Calculated properties

- YTi2Pd9 [P4/mmm], neutral Ti-on-Pd antisite (site 2 of 4), 24-atom cell, from the pure elements: r2SCAN+SOC (remark: doubtful: it includes the strain energy of another functional's geometry) formation energy 1.03 eV